Crystal  Symmetry  Case  Functional  Remark  Result
CoCuAl4  P3m1  neutral Al vacancy (next to 12 Al), 24-atom cell  HSE12  doubtful  net μ<sub>spin</sub> per cell 7.444 μB
Ni<sub>8</sub>N  Fm-3m, #225  iron on the nickel site (Fe<sub>Ni</sub>) (13-fold site), 1 in 32  HISS  doubtful: the cells may be in different spin or electronic states, so their differences needn't come from the stated change  net μ<sub>spin</sub> per cell 23.46 μB; largest atomic spin magnetic moment 3.050 μB